DFT results

formula & symmetry & system & functional & result \\
\hline
Mn-Fe-Pt compound MnFePt6 & P4/mmm, tetragonal & +0.5% biaxial strain in the (100) plane & DFT (PBEsol) & maximum local spin moment 3.735 μB \\
TiMoSe2S2 & P-6m2, hexagonal & -3% biaxial strain in the (0001) plane & PBE+D3(BJ) & volume per atom 18.2 A^3/atom \\